Calculated properties

| Crystal | Symmetry | System | Theory | Remark | Result |
|---|---|---|---|---|---|
| CsK2Br3 | P-3m1 | - | r2SCAN meta-GGA | - | min. optical phonon freq. at Γ (imag. as negative) 46.32 cm-1; mean clamped-ion dielectric constant 2.467; n<sub>avg</sub> (long-wavelength limit, mean over directions) 1.571; n<sub>e</sub> − n<sub>o</sub> 0.007 |
| ordered Ga<sub>0.5</sub>Al<sub>0.5</sub>P<sub>0.5</sub>Sb<sub>0.5</sub> | I2<sub>1</sub>2<sub>1</sub>2<sub>1</sub>, #24 | - | MACE-MPA-0 (machine-learned potential) | - | Debye temperature (elastic) 320.4 K |
| hafnium nitride iodide (HfNI) | P4/nmm, #129 | - | r2SCAN+D3(BJ) | - | volume 21.8 Å³ per atom |
| SnZnNa<sub>2</sub>STe<sub>3</sub> | Cm, #8 | - | r2SCAN meta-GGA | - | calculated minimum direct band gap 0.502 eV |
| TiGe | P6<sub>3</sub>/mmc, #194 | - | HSE06 hybrid DFT | without LO-TO splitting | highest-frequency Γ mode without LO–TO splitting 322 cm-1 |
| La<sub>2</sub>IrRh | Fm-3m, #225 | - | rMS-RPBEl | doubtful | mean carrier speed at the Fermi energy 3.593 10⁵ m/s |
| PdCo8 | I4/mmm | - | DFT (PBEsol) | - | mean density of states in a window of roughly ±0.2 eV centred on E<sub>F</sub> 1.033 states/eV per atom; spin polarization near the Fermi level -70.67 %; maximum local spin moment 1.731 μ_B |
| InB<sub>4</sub>NSb<sub>4</sub> | R3m, #160 | - | DFT (PBEsol) | without LO-TO splitting | highest-frequency Γ mode without LO–TO splitting 886 cm-1 |
| CdZn<sub>6</sub>Se<sub>7</sub> | R3m, #160 | - | r2SCAN meta-GGA | - | density 5.327 g/cm^3; average nearest-neighbor distance 2.462 Å; cell length a 4.045 Å; lattice parameter c 69.78 Å; mean Se-site bond distance (CN = 4) 2.484 Å |
| Zn2Ge2P3Sb | C2 | -3.6% uniaxial strain along [010], other dimensions held | DD-r2SCANH | - | calculated energy band gap 1.34 eV |
| InTaF<sub>6</sub> | R-3, #148 | - | DFT-LDA | - | volume 23.5 Å³ per atom |
| Zn4Sb2IBr | I-4 | - | HLE17 | - | calculated energy band gap 1.51 eV |
| LiCd<sub>2</sub>AlS<sub>4</sub> | I-42m, #121 | - | AM05 | - | effective mass of electrons 0.23 mₑ |
| MgZn4 | I4/m | - | MACE-MPA-0 (machine-learned potential) | - | bulk modulus 54 GPa |
| ordered Mg<sub>0.5</sub>Hg<sub>0.5</sub>S | Pmc2<sub>1</sub>, #26 | - | SOGGA11 | - | effective mass of electrons 0.25 mₑ |
| Y<sub>2</sub>NBi | P4/nmm, #129 | under biaxial strain of +1% in the (110) plane | HSE12+SOC | - | volume 23.6 Å³ per atom |